Compound, Space group, Case, Theory, Result
(10-11)-oriented Br9Cs3Y2 surface, R-3c, "outermost layer Br (out of CsBr2), subsurface Br, CsBr (out of CsBr2) and Y, from the bulk band edges", HSE06 hybrid DFT, ionization potential (IP) 7.7 eV
(011)-oriented GaIrS surface, Pmn2_1, "outermost layer Ga, subsurface S, from the bulk band edges", r2SCAN meta-GGA, ionization potential (IP) 5.6 eV
anorthite (CaAl2Si2O8), P-1, "Al on Si's site, site 2i at 0.4 0.76 0.45, in the growth that favours it most", r2SCAN with HSE06 band edges, ΔHf (EF = E_VBM + Eg/2) 0.80 eV
BaZr0.7Si0.3(PO4)2, C2/m, random alloy, HSE06 hybrid DFT, calculated Eg (with SOC) 6.16 eV; calculated direct band gap 6.22 eV; calculated band gap bowing parameter 1.78 eV
Fe0.25Co0.75Sn2, I4/mcm, chemically disordered alloy, r2SCAN meta-GGA, mixing enthalpy ΔH_mix 5.2 meV/atom; regular-solution coefficient of the mixing energy 0.084 eV per shared site; crystallographic density Dx 8.84 g cm⁻³; departure of the cell volume from Vegard's law (positive if larger) 0.5 %
Bi2Se5Sn2, P-3m1, -, r2SCAN+rVV10, 1L electron affinity 4.94 eV; monolayer thickness between outermost atomic centers 13.97 Å; relaxation strain of the exfoliated layer -0.2 %; bulk interlayer spacing 16.70 Å; nearest atom-pair distance across the interlayer gap 3.67 Å
wurtzite gallium nitride, -, (B_Ga–B_Ga) defect complex, r2SCAN meta-GGA, (+/0) level relative to the valence band maximum 0.40 eV
RbTi2Br9, P2/c, V on Ti's site, r2SCAN+rVV10 with HSE06 band edges, emission FWHM at 300 K for hole capture in charge state -1 0.35 eV